Computed values

supported Ni_4 on the bare CoSi2(111) surface terminated by the Si-Co-Si trilayer, lowest-energy 3D or upright configuration | r2SCAN+rVV10 | minimum Ni–Ni distance within the cluster 2.31 Å | shortest adsorbate–Co(surface) distance 2.33 Å | total Bader charge of the cluster 0.02 e | ms of the cluster (Hirshfeld, net) 3.5 μB | adhesion energy of the cluster to the support, without cluster relaxation energy (positive = attractive) 8.75 eV
Mo in No. 229, Cr on Mo's site at the top of the slip by 1/2[11-1] on (112) | PBEsol on r2SCAN geometries (remark: not checked against measurements; the guest's magnetic state differs between sites; this method finds another magnetic state) | segregation energy at the site closest to the fault plane (negative = bound) -0.183 eV
OH-terminated m-HfO2(-111) (terminal OH: 2.3 nm⁻², bridging OH: 2.3 nm⁻²), C atom (bonded to H and C, and to Hf of the surface) of intact adsorbed C2H2, coverage = 0.76/nm2 | PBEsol ΔSCF on r2SCAN+rVV10 geometries (remark: not checked against measurements; a bond of the surface opens) | C 1s BE shift (ref. C bound to H and C in C2H2 gas) -3.64 eV
atomic H adsorbed on Si-terminated PtSi(011) (axes b < a < c) precovered with 5.1 H per nm², slab cell with a surface area of 1.58 nm² | r2SCAN+rVV10//rev-vdW-DF2 (remark: the same calculation in rev-vdW-DF2 missed its lab check on clean surfaces) | E_form (ref. H2(g)) 0.00 eV | ΔΔE_ads vs. clean surface (positive = weaker binding) 0.81 eV
amorphous In-Ga oxide (In:Ga = 1:5), O atom (bonded to 3 Ga; 2.87 Å from the defect) at interstitial H (charge -1; as H on metal; nearest metals Ga at 1.6 Å, In at 2.3 Å, Ga at 3.0 Å, In at 3.1 Å and Ga at 3.2 Å) | r2SCAN (remark: such values missed their lab check; a learned potential made the glass; usually not the lowest form at this charge) | ¹⁷O quadrupole coupling constant (C_Q) 5.02 MHz | asymmetry ηQ of the quadrupole coupling tensor 0.64
amorphous In-Ga mixed oxide with a molar In-to-Ga ratio of 1:1, O atom (bonded to 2 In and 2 Ga; to 1 In and 2 Ga without the defect; 3.36 Å from the defect) at interstitial H (charge -1; as H on metal; nearest metals Ga at 1.6 Å, In at 2.0 Å, Ga at 2.7 Å, In at 2.7 Å and Ga at 3.3 Å) | HSE06 on r2SCAN geometries (remark: such values missed their lab check; a learned potential made the glass; usually not the lowest form at this charge) | ¹⁷O quadrupole coupling constant (C_Q) 4.62 MHz
ordered Ga0.125Al0.875N in No. 8, substitutional gadolinium impurity at the gallium site, ordered alloy | r2SCAN with HSE06 band edges + a polaron self-interaction correction (remark: the host's gap may be too narrow; 4f levels left out) | (+/0) charge transition level above the VBM 0.58 eV | (+/0) charge transition level below the CBM 4.65 eV
bare Ta(110) surface, Si atom (in C3H9Si; bonded to 3 C, and to 3 Ta of the surface) of reacted SiHMe3 (split into C3H9Si (on Ta) and H (on Ta)), coverage = 0.81/nm2 | r2SCAN ΔSCF on r2SCAN+rVV10 geometries (remark: not checked against measurements; other products may be lower) | core-level Si 2p3/2 binding-energy shift (relative to Si bonded to H and 3 C in gaseous SiHMe3, after adding the adsorbate-free surface's work function) -1.29 eV | initial-state part of the Si 2p3/2 shift (relative to Si bonded to H and 3 C in gaseous SiHMe3, after adding the adsorbate-free surface's work function) 1.59 eV | final-state (screening) part of the Si 2p3/2 shift (relative to Si bonded to H and 3 C in gaseous SiHMe3, after adding the adsorbate-free surface's work function) -2.88 eV
aqueous cleavage of the Si-H bond of Si-H on the dimer of a nine-atom cage cut from Si(100) and capped with H (a cluster model of silicon) by acid hydrolysis with H3O⁺, explicit solvation by 3 extra waters, 1 molar etchant, direct channel, not via an adduct | r2SCAN-D4/SMD//B3LYP-D4 (remark: this method missed its lab check; probably too high, as the hydronium must stay beside the bond) | Gibbs energy change ΔG for forming the prereaction complex from the separated reactants at 25 °C 36.3 kJ/mol | G(TS) − ΣG(isolated reactants) at 25 °C for Si–O formation and Si–H scission with H transfer 155.4 kJ/mol | free energy of the product complex with respect to the isolated reactants at 25 °C -2.0 kJ/mol
dissociation of adsorbed CHC(O)CCHCO into adsorbed CHC(O)CCHC and O on Ir(100) | rev-vdW-DF2 (remark: this method missed its lab check) | ETS − EIS, with the adsorbed reactant as initial state 1.09 eV
the reaction PtF6* → PtF5* + F* on Pt(111) | harmonic transition-state theory on rev-vdW-DF2 (remark: this method missed its lab check on barriers) | decadic logarithm of the forward rate coefficient in s⁻¹ at 200 °C 3.9 | decadic logarithm of the forward rate coefficient in s⁻¹ at 300 °C 5.5 | decadic logarithm of the forward rate coefficient in s⁻¹ at 400 °C 6.7 | log10 of the reverse reaction rate per site in s⁻¹ at unit coverages and 300 °C 2.3 | log10 of the fraction of gas-phase collisions with the surface that lead to reaction at 300 °C 0.0
ordered Hf0.5Zr0.5O2 in No. 2, substitutional indium impurity at the hafnium site, ordered alloy | DD-RSH-CAM (remark: this charge state isn't settled) | nearest-neighbour In–O distance, charge state +3 2.07 Å | displacement of In from the lattice site in charge state +3 0.27 Å
interstitial hydrogen in amorphous indium gallium magnesium oxide (In:Ga:Mg = 1:1:1), simulation cell of 154 atoms, sample ID 4 | DD-PBE0 + transition-state theory with r2SCAN prefactors (remark: a learned potential made the glass; the activation energy is too high, to judge by measurements on In-Ga-Zn oxides) | log₁₀ D_eff (cm² s⁻¹) at 100 °C, accounting for trapping in charge state -1, with the Fermi level at the conduction-band minimum -25.3 | log₁₀ D_eff (cm² s⁻¹) at 200 °C, accounting for trapping in charge state -1, with the Fermi level at the conduction-band minimum -20.1 | log₁₀ D_eff (cm² s⁻¹) at 300 °C, accounting for trapping in charge state -1, with the Fermi level at the conduction-band minimum -16.6 | log₁₀ D_eff (cm² s⁻¹) at 400 °C, accounting for trapping in charge state -1, with the Fermi level at the conduction-band minimum -14.2
vacancy-compensated Nd-doped Pca2₁ ZrO2, Nd on 6.25% of cation sites and vacancies on 1.56% of O sites, (111) film with εxx = εyy = -2% in the film plane, one Zr30Nd2O63 SQS supercell, homogeneous reversal via space group Pbcm, O atoms traversing the cation planes | r2SCAN+rVV10 (remark: this method missed its lab check; real films switch at far lower fields) | homogeneous-switching coercive field from the path's steepest slope, forward 12.8 MV/cm | ideal coercive field from the steepest point of the switching energy profile, backward 12.5 MV/cm
clean AlN(10-10), B atom (in B2H6; bonded to 4 H, and to Al of the surface) of reacted B2H6 (rearranged), coverage = 1.08/nm2 | r2SCAN on r2SCAN+rVV10 geometries (remark: other products may be lower) | ground-state Bader charge of B 1.74 e | QTAIM charge of B in the presence of the core hole, including the hole's charge -0.10 e | Bader electrons gained by the adsorbate upon core-hole creation (overestimates the charge transfer) 0.20
amorphous Ga-Zn mixed oxide with a molar Ga-to-Zn ratio of 1:1, Ga atom (bonded to 4 O; 3.77 Å from the defect) at interstitial H (charge -1; as H on metal; nearest metals Ga at 1.6 Å, Zn at 1.7 Å, Zn at 2.7 Å, Ga at 2.7 Å and Ga at 3.2 Å) | LAK on r2SCAN geometries (remark: such values missed their lab check; a learned potential made the glass; usually not the lowest form at this charge; includes a lasting rearrangement of the glass) | ⁷¹Ga quadrupolar coupling constant C_Q 22.4 MHz
wurtzite GaN in No. 186, substitutional scandium impurity at the gallium site paired with a substitutional arsenic impurity at the nitrogen site, charge +2, spin 1, about Cs symmetry, nucleus: N with 4 Ga at 1.91 to 1.97 Å, 3.24 Å from the atom with the most spin, mean of 2 alike | r2SCAN on HSE06 geometries (remark: in a test radical the isotropic part was over 25% off the all-electron value) | ¹⁴N Fermi contact hyperfine constant 4.46 MHz | axial part b of the ¹⁴N hyperfine interaction (A∥ = a_iso + 2b) 2.44 MHz
Pd(111) with 1.0 F per nm² on its terrace, etch step *PdF + *F → PdF2(g) (the Pd is an adatom, and takes F from the terrace), 1.05 nm² cell | r2SCAN+rVV10 (remark: not checked against measurements; r2SCAN+rVV10's magnetism here may be an artefact) | ΔE_rxn (to adsorbed products) -0.70 eV
amorphous Ga-Zn mixed oxide with a molar Ga-to-Zn ratio of 5:1, O atom (bonded to 2 Ga and 1 Zn; 2.41 Å from the defect) at an O vacancy holding two H (charge +2; as one H on metal and a hydroxyl; the missing O was bonded to 3 Ga; nearest metals Ga at 1.9 Å, Ga at 2.0 Å, Ga at 2.1 Å, Zn at 3.0 Å and Ga at 3.1 Å) | HSE06 on r2SCAN geometries (remark: such values missed their lab check; a learned potential made the glass) | ¹⁷O quadrupole coupling constant (C_Q) 5.51 MHz
SiC in No. 216, interstitial Na at the Si core of the 30° Shockley partial, Burgers vector 1/6⟨112⟩, line along ⟨110⟩, glide plane (111), core structure: glide set, with its core atoms paired along the line, one defect per 12.3 Å of line | HSE06 on r2SCAN geometries (remark: the same calculation in r2SCAN missed its lab check in Si) | segregation energy to the dislocation for charge state +1, sign chosen so that positive means attraction 3.91 eV
Si–O bond scission by water in the low-k SiOCH cluster model Si(CH3)F2–OSiH3 under aqueous conditions, associative mechanism, in pure water, 3 extra water molecules treated explicitly | PBE0-D3(BJ)/SMD//B3LYP-D4 (remark: this method missed its lab check; the change with temperature is unreliable) | log10 of the per-bond transition state theory rate in s⁻¹ at 80 °C in pure H2O 1.1 | log10 of the per-bond transition state theory rate in s⁻¹ at 160 °C in pure H2O 1.6
(101) surface of α-cristobalite SiO2 with 4.9 Q³ silanols per nm², reaction O-Ge(OMe)3* + H2O → O-Ge(OH)(OMe)2* + MeOH (co-reactant's ligand exchange; following O-H* + Ge(OMe)4 → O-Ge(OMe)3* + MeOH; the grafted Ge is bonded to one O of the surface), A_cell = 1.63 nm² | transition-state theory on rev-vdW-DF2//r2SCAN+rVV10 (remark: r2SCAN+rVV10 missed its lab check on barriers; a higher saddle may lie on the way; the products lie above the transition state) | log10 of the number of barrier crossings per second per free site from the gas at 1 Torr and 100 °C 0.0 | log10 of the number of barrier crossings per second per free site from the gas at 1 Torr and 200 °C 0.4 | log10 of the number of barrier crossings per second per free site from the gas at 1 Torr and 300 °C 0.7 | log10 of the number of barrier crossings per second per free site from the gas at 1 Torr and 400 °C 1.0 | log10 of the first-order rate constant in s⁻¹ for barrier crossing from the adsorbed state at 100 °C 2.3 | log10 of the first-order rate constant in s⁻¹ for barrier crossing from the adsorbed state at 200 °C 4.5
Pt_i in amorphous Ti35Al15N50, relaxed from the largest voids, site-averaged | PBEsol on r2SCAN geometries (remark: not checked against measurements; a learned potential made the glass; the glass settled further at some sites) | E_sol (ref. bulk Pt) 0.10 eV
SiH4 adsorbed on Co/Si-terminated CoSi(100) precovered with 2.6 acac per nm², 1.56 nm² cell, acac: acetylacetonate | rev-vdW-DF2 | adsorbate net charge from Bader charge analysis -0.04 e | adsorption-induced work function change 0.06 eV | highest harmonic wavenumber of the adsorbate 2116 cm^-1